Computed values

Formula  Space group  System  Method  Result
Be2Br4S2Si  #43  Al replacing Si (Al_Si)  the study of a defect (r2SCAN+rVV10, along one configuration coordinate)  defect electron-phonon coupling strength (Huang-Rhys S) 19.7; width of the acceptor-related luminescence band at room temperature 0.54 eV
Ru3Sc2Si  #194  (0001) surface plane  RPBE  RPBE ΔE_ads(*N) -0.94 eV